Simulation summary

Within PBEsol ΔSCF on HSE06 geometries, an N atom (bonded to 1 Al at 1.90 Å and 3 Ga at 1.94 to 1.98 Å; 3.2 Å from the defect's centre; 1.0 Å into the Al0.25Ga0.75N from the interface at the Ga face (0001) of GaN) at an N vacancy (charge +1; 1.0 Å into the Al0.25Ga0.75N from the interface at the Ga face (0001) of GaN) in a stack of pseudomorphic Al0.25Ga0.75N on GaN(0001) (remark: atoms' shifts narrowly missed their lab check; one small model of the interface; the alloy is an ordered stand-in; includes this model's interface dipole) is found to have a ΔEB(N 1s) with respect to the mean EB inside the GaN without the defect of 0.35 eV, a ΔE_init(N 1s) relative to the mean binding energy inside defect-free GaN of 0.33 eV and a total N 1s BE shift minus its initial-state part (ref. mean line inside defect-free GaN) of 0.02 eV. structurally amorphous Ru36W24C40 (melt-quenched) was studied in DFT (PBEsol) (remark: some light atoms bonded to each other; not fully relaxed; a learned potential made the glass), where its density equals 12.5 g cm⁻³. GaSb (F-43m) with Mg on 3.12% of the Ga sites (5.5×10²⁰ cm⁻³) (periodic array of neutral dopants, at the undoped r2SCAN+rVV10 lattice, no spin-orbit coupling) was studied in TASK on r2SCAN geometries (remark: not checked against measurements), where its number of valence-band holes per acceptor equals 1. Gold diffusing by the vacancy mechanism in iridium monosilicide [Pnma, orthorhombic] (on Si's site, paired with a vacancy of Si, axes b < a < c) was studied in optB86b-vdW on r2SCAN geometries (remark: not checked against measurements; activation energies built on it missed their lab check), where its energy barrier for migration parallel to [010] equals 1.03 eV, its upper bound on the migration barrier for three-dimensional diffusion equals 2.01 eV and its maximum saddle-point energy of the dopant-moving jumps, with the lowest dopant–vacancy pair as zero equals 0.29 eV. HCOOH(a) → HCO(a) + OH(a) on the iridium (100) surface was studied in r2SCAN+rVV10//rev-vdW-DF2 (remark: the same calculation in rev-vdW-DF2 missed its lab check), where its Ea from the adsorbed reactant equals 0.19 eV and its energy of the activated complex relative to the reactant in the gas phase equals -0.86 eV. An O atom (bonded to 3 In and 1 Zn; 3.63 Å from the defect) at an O vacancy holding one H (charge -1; as H on metal; the missing O was bonded to 2 In and 2 Zn; nearest metals Zn at 1.8 Å, Zn at 1.9 Å, In at 2.1 Å, In at 2.6 Å and Zn at 3.7 Å) in amorphous multicomponent oxide with In, Ga and Zn cations in a mole ratio of 3:1:1 was studied in r2SCAN meta-GGA (remark: such values missed their lab check; a learned potential made the glass; it may ionize in a larger cell; metals trap two of the electrons, and in HSE06 such forms are almost never as stable as charge +1), where its ¹⁷O NMR quadrupolar coupling parameter C_Q equals 1.46 MHz and its EFG asymmetry parameter η equals 0.54. Within DD-PBE0 + transition-state theory with r2SCAN prefactors, O-vacancy defect in low-density a-InGaZnO4 (5.24 g cm⁻³) (168-atom sample no. 3) (remark: a learned potential made the glass; not checked against measurements; corrected for the glass's own relaxation) is found to have a log10(D [cm²/s]) (q = +2, T = 100 °C) of -22.7, a log10(D [cm²/s]) (q = +2, T = 200 °C) of -17.9, a log10(D [cm²/s]) (q = +2, T = 300 °C) of -14.8 and a log10(D [cm²/s]) (q = +2, T = 400 °C) of -12.7. Within transition-state theory on HSE06-D3(BJ)//r2SCAN+rVV10, the reaction S-H* + ZnEt2 → S-ZnEt* + C2H6 (first ligand exchange) on Ge(100)-(2×1) with SH-Ge-Ge-H dimers, all oriented the same way along the row (1.28 nm² cell) (remark: r2SCAN+rVV10 missed its lab check on barriers) is found to have a log10 of the rate constant in s⁻¹ from the adsorbed state at 100 °C of 5.1, a log10 of the rate constant in s⁻¹ from the adsorbed state at 200 °C of 6.6, a log10 of the rate constant in s⁻¹ from the adsorbed state at 300 °C of 7.6 and a log10 of the rate constant in s⁻¹ from the adsorbed state at 400 °C of 8.3. Interstitial carbon (C_i) in Ga3AlP4 [P-43m, cubic] (an ordered alloy) was studied in HSE06 hybrid DFT (remark: a lower state may be missing; a charge may not be stable; this method missed its lab check), where its highest thermodynamically stable charge state equals 2 e. Within rev-vdW-DF2, an ordered monolayer of the thiol C10H5F17S (R-SH → RS* + H*, R = 1H,1H,2H,2H-perfluorodecyl, H* on a surface anion) on clean GaN(10-10) surface (3.04 molecules per nm², 1 per cell) (remark: not checked against measurements) is found to have a ΔE_rxn per molecule (vs uncoated surface + gas, negative if favourable) of -3.38 eV and a grafting energy per unit area from the vapour onto the ungrafted surface (negative = favourable) of -10.3 eV/nm². the aqueous equilibrium [Ce(H2O)8]³⁺ + CH3O3S⁻ ⇌ [Ce(CH3O3S)(H2O)8]²⁺ (ligand, in any protonation state: methanesulfonate) was studied in ωB97M-V/C-PCM//B3LYP-D4 with no outer waters (remark: the same calculation in ωB97M-V/SMD missed its lab check), where its lg K for complex formation at 25 °C equals 10.1. Within HSE06 hybrid DFT, an O vacancy (charge +1; the missing O was bonded to 4 Zn; nearest metals Zn at 1.8 Å, Zn at 2.4 Å, Zn at 2.5 Å, Zn at 2.5 Å and Ga at 3.2 Å) in amorphous gallium-zinc oxide (1:2 Ga:Zn) (remark: not checked against measurements; a learned potential made the glass) is found to have an energy above the average of the two neighbouring charge states (positive values indicate a form that is never stable) of 0.40 eV. The germanium–oxygen complex (Ge_C–O_C) in cubic diamond (carbon) (charge -1, spin 1/2, about C1 symmetry, nucleus: C with 4 C at 1.53 to 1.55 Å, 2.32 Å from the atom with the most spin) was studied in PBEsol on HSE06 geometries, where its ¹³C isotropic hyperfine parameter a_iso equals 21.8 MHz, its dipolar part of the ¹³C hyperfine interaction, (A∥ − A_iso)/2 equals 1.95 MHz and its local spin population from Voronoi analysis equals 0.019 electrons. an O vacancy near the interface of SiO2 on a Si0.75Ge0.25(110) layer strained to the Si lattice (4.3 Å into the amorphous SiO2 from interface 1, at a site bonded to 2 Si, Fermi level at the VBM of Si0.75Ge0.25, against O2 molecules) was studied in HISS (remark: one site in one model; not checked against measurements), where its defect formation energy in charge state +2 equals 8.71 eV, its defect formation energy in charge state +1 equals 8.35 eV and its defect formation energy in charge state 0 equals 5.87 eV. Within PBEsol ΔSCF on HSE06 geometries, an O atom (bonded to 1 B at 1.35 Å and 1 Si at 1.67 Å with an angle of 136°; bonded to the added B; 0.3 Å into the Si from the Si/SiO2 interface at the channel's lower face) at a Si dangling bond (backed by two Si and one O) with B in place of the Si (charge 0; 1.0 Å into the Si from the Si/SiO2 interface at the channel's lower face) in a stack of HfO2/SiO2 (La-doped) on Si(001) (remark: atoms' shifts narrowly missed their lab check; one small model of the interface; includes this model's interface dipole) is found to have a ΔEB(O 1s) relative to the average inside the defect-free amorphous SiO2 on the upper channel surface of -0.76 eV, an initial-state effect on the O 1s core-level shift relative to the mean O 1s line of pristine amorphous SiO2 on the channel's upper face of 0.40 eV and a relaxation (final-state) component of the O 1s BE shift with respect to the mean line in the undefected amorphous SiO2 on the channel's upper face of -1.16 eV. Within HSE06 on r2SCAN geometries, an O atom (bonded to 2 In and 2 Zn; 3.16 Å from the defect) at interstitial H (charge -1; as H on metal; nearest metals Zn at 1.6 Å, Zn at 1.7 Å, In at 2.9 Å, In at 3.3 Å and Zn at 3.6 Å) in amorphous indium-zinc oxide (2:1 In:Zn) (remark: such values missed their lab check; a learned potential made the glass; usually not the lowest form at this charge; includes a lasting rearrangement of the glass; the sign means little, as η is near 1) is found to have a ¹⁷O NMR quadrupolar coupling parameter C_Q of -3.33 MHz.